Computed values

We ran r2SCAN on an O atom (bonded to 1 In, 2 Ga and 1 Zn; 3.01 Å from the defect) at an O vacancy holding one H (charge +1; as H on metal; the missing O was bonded to 1 In and 2 Ga; nearest metals Ga at 1.9 Å, In at 2.1 Å, Ga at 2.4 Å, Zn at 2.8 Å and In at 3.6 Å) in a-InGaZnO (In:Ga:Zn = 1:2:1) (remark: not checked against measurements; a learned potential made the glass; without the cell's charged background, about 0.2 eV higher per unit of positive charge; with the core hole its sign may differ) and found that its initial-state O 1s binding-energy shift (relative to its element's mean in the defect-free film) is 0.64 eV and its initial-state O 1s binding-energy shift (relative to the same atom without the defect) is 0.12 eV.